Calculated properties

At the a hydrogen-like model (on r2SCAN+rVV10's band mass) level, Ta on Bi's site in Bi2Se3 (space group R-3m) (remark: a hydrogen-like estimate) shows a defect's donor level by HSE06, below the conduction-band bottom of 0.00 eV and a defect's deepest level by HSE06, from the nearer band edge of 0.00 eV. According to r²SCAN, cubic N7Ti8 (space group Fm-3m) has a density of 5.29 g/cm³, an energy above competing phases of 18 meV/atom, a cohesive energy of 6.59 eV/atom and a states at Fermi level of 0.64 per eV per atom.